DFT results

Calculations on an O atom (bonded to 1 In, 1 Ga and 1 Zn; 3.34 Å from the defect) at an O vacancy (charge +2; the missing O was bonded to 2 In and 2 Zn; nearest metals In at 2.0 Å, Zn at 2.5 Å, In at 2.6 Å, Zn at 3.1 Å and Zn at 3.3 Å) in InGaZnO$_{4}$ in a low-density amorphous state at 5.53 g/cm³ with r²SCAN (remark: such values missed their lab check; a learned potential made the glass; includes a lasting rearrangement of the glass) yield a ¹⁷O NMR quadrupolar coupling parameter C_Q of -4.22 MHz and an EFG tensor asymmetry of 0.82.